Simulation summary

[HSE06] PbCo2Lu2 in #65: computed bandgap = 0.00 eV
[HSE06] Ti5S4 in #87: computed bandgap = 0.00 eV